Simulation summary

HSE06 run on O vacancy with 2 added F atoms near the amorphous SiO2/amorphous InGaZnO4 interface, 0.3 Å into the amorphous SiO2 from interface 1 (remark: one site in one model) finished: net spin magnetic moment in charge state +1 = 1 μB, largest atomic Hirshfeld spin population, on O, charge state +1 = 0.61 μB